DFT results

formula & space group & method & Ba 5d PDOS at EF (states/eV/Ba atom) & Sn 5s PDOS at EF (states/eV/Sn atom) & Sn 5p PDOS at EF (states/eV/Sn atom) & Ge 4s PDOS at EF (states/eV/Ge atom) & Ge 4p PDOS at EF (states/eV/Ge atom) \\
\hline
BaSn2Ge2 & I4/mmm & r²SCAN & 0.38 & 0.072 & 0.26 & 0.068 & 0.24 \\